diniobium carbide(11-20) surface (space group P-3m1), t_film = 7.8 Å / DFT-r2SCAN / mean distance to the nearest neighbour: 2.118 Å / distance between the film's outermost nuclei: 6.106 Å / shortest distance between two atoms: 2.084 Å
Rb2KOCl (space group Cmcm), (110) surface, 3.9 Å film / DFT-HSE06 / mean distance to the nearest neighbour: 2.648 Å / distance between the film's outermost nuclei: 2.364 Å / shortest distance between two atoms: 2.486 Å
Ca2Cu3O5(100) surface (space group Cmmm), t_film = 5.8 Å / DFT-r2SCAN / mean distance to the nearest neighbour: 1.979 Å / distance between the film's outermost nuclei: 3.910 Å / shortest distance between two atoms: 1.855 Å
La6ZnIn (space group I4/mmm), (100) surface, 5.3 Å film / DFT-r2SCAN / mean distance to the nearest neighbour: 3.256 Å / distance between the film's outermost nuclei: 3.071 Å / shortest distance between two atoms: 3.219 Å
B19 MoRh(001) surface, t_film = 9.6 Å / DFT-r2SCAN / mean distance to the nearest neighbour: 2.686 Å / distance between the film's outermost nuclei: 7.808 Å / shortest distance between two atoms: 2.679 Å
SrIrZn2(10-10) surface (space group R-3m), t_film = 9.9 Å / DFT-r2SCAN / mean distance to the nearest neighbour: 2.644 Å / distance between the film's outermost nuclei: 8.405 Å / shortest distance between two atoms: 2.401 Å
Sr2Au (space group Pnnm), (001) surface, 9.0 Å film / DFT-r2SCAN / mean distance to the nearest neighbour: 3.073 Å / distance between the film's outermost nuclei: 6.719 Å / shortest distance between two atoms: 3.050 Å
LiCaAs, (001) slab, approximately 8 Å thick, with Cd on the outermost Ca sites / DFT-PBEsol / mean distance to the nearest neighbour: 2.655 Å / height between the outermost atoms: 5.501 Å / distance from a replaced site to the nearest atom of the rest of the film: 2.647 Å
Nb6WRh (space group I4/mmm), (100) surface, 9.1 Å film / DFT-r2SCAN / mean distance to the nearest neighbour: 2.717 Å / distance between the film's outermost nuclei: 6.883 Å / shortest distance between two atoms: 2.621 Å
Sb2TeSe4 (space group C2/m) / rev-vdW-DF2 (remark: doubtful) / mean distance to the nearest neighbour: 2.724 Å / lattice constant a: 13.49 Å / lattice constant b: 3.960 Å / lattice constant c: 8.523 Å / mean distance from Se to its 2 nearest neighbours: 2.738 Å
Mg3La4Y(110) surface (space group P4/mmm), t_film = 10.9 Å / DFT-r2SCAN / mean distance to the nearest neighbour: 3.384 Å / distance between the film's outermost nuclei: 8.507 Å / shortest distance between two atoms: 3.329 Å
CsPo(11-20) surface (space group P63/mmc), t_film = 12.4 Å / DFT-r2SCAN / mean distance to the nearest neighbour: 3.546 Å / distance between the film's outermost nuclei: 9.318 Å / shortest distance between two atoms: 3.223 Å
Mg3Sc3CuGe2(10-10) surface (space group P-62m), t_film = 6.0 Å / DFT-r2SCAN / mean distance to the nearest neighbour: 2.680 Å / distance between the film's outermost nuclei: 4.676 Å / shortest distance between two atoms: 2.605 Å
Mg2Rh(001) surface (space group Cmcm), t_film = 13.4 Å / DFT-r2SCAN / mean distance to the nearest neighbour: 2.633 Å / distance between the film's outermost nuclei: 12.82 Å / shortest distance between two atoms: 2.549 Å
Sr2CuGa(11-20) surface (space group R3m), t_film = 4.3 Å / DFT-r2SCAN / mean distance to the nearest neighbour: 2.722 Å / distance between the film's outermost nuclei: 2.301 Å / shortest distance between two atoms: 2.388 Å
La6GaSb2, (10-10) slab, ~15 Å thick, indexed on the ordered crystal's axes, outermost La replaced by Lu / DFT-PBEsol / mean distance to the nearest neighbour: 3.118 Å / height between the outermost atoms: 12.19 Å / distance from a replaced site to the nearest atom of the rest of the film: 2.999 Å
MnRh2Al3 (space group P4/mmm), (110) surface, 8.3 Å film / DFT-PBEsol / mean distance to the nearest neighbour: 2.516 Å / distance between the film's outermost nuclei: 6.494 Å / shortest distance between two atoms: 2.498 Å
Sr8Ag(100) surface (space group I4/mmm), t_film = 20.5 Å / DFT-r2SCAN / mean distance to the nearest neighbour: 3.802 Å / distance between the film's outermost nuclei: 20.03 Å / shortest distance between two atoms: 3.543 Å
Sc5GeS4(110) surface (space group I4/m), t_film = 11.7 Å / DFT-r2SCAN / mean distance to the nearest neighbour: 2.536 Å / distance between the film's outermost nuclei: 10.84 Å / shortest distance between two atoms: 2.419 Å
NiSe2 (space group P-3m1), sheet, 1 layer / r²SCAN+D3(BJ) / mean distance to the nearest neighbour: 2.370 Å / height between the outermost atoms: 2.514 Å / lattice constant a: 3.480 Å
TaAu5(100) surface (space group C2/m), t_film = 17.9 Å / DFT-r2SCAN / mean distance to the nearest neighbour: 2.817 Å / distance between the film's outermost nuclei: 15.98 Å / shortest distance between two atoms: 2.773 Å
Hg2SnSiAs4(100) surface (space group I-4), t_film = 9.0 Å / DFT-r2SCAN / mean distance to the nearest neighbour: 2.522 Å / distance between the film's outermost nuclei: 8.637 Å / shortest distance between two atoms: 2.380 Å
CsEuS2(11-20) surface (space group R-3m), t_film = 4.1 Å / DFT-PBEsol / mean distance to the nearest neighbour: 2.843 Å / distance between the film's outermost nuclei: 2.720 Å / shortest distance between two atoms: 2.645 Å
SrPtGe(001) surface (space group P213), t_film = 13.2 Å / DFT-r2SCAN / mean distance to the nearest neighbour: 2.633 Å / distance between the film's outermost nuclei: 11.45 Å / shortest distance between two atoms: 2.371 Å